First-principles data

When Pb5C2Ge3 (I-4m2) is calculated with DFT-PBE, the E_f is 0.85 eV atom⁻¹.

When Pb₄Sn₂Ta₂O₁₃ (No. 44) is calculated with MACE-MPA-0 (machine-learned potential), the E_f is -2.08 eV atom⁻¹.

When Mn₃Co₃GaSi (No. 99) is calculated with DFT-PBEsol, the E_f is -0.18 eV atom⁻¹.

We ran optB88-vdW on Ge₂BiSbTe₅ (No. 160) and found that its E_f is -0.16 eV atom⁻¹.

When Ba₂Hf₂P₃Br₃ (No. 187) is calculated with DFT (LDA) (remark: doubtful: it includes the strain energy of another functional's geometry), the E_f is -1.35 eV atom⁻¹.

We ran DFT-PBE on Ba₃BPO₇ (No. 186) and found that its E_f is -2.81 eV atom⁻¹.

We ran DFT-PBEsol on YSc₂InN₄ (No. 160) and found that its E_f is -1.44 eV atom⁻¹.

When HoMn₂Co₃As₃ (No. 63) is calculated with DFT-PBE, the E_f is -0.38 eV atom⁻¹.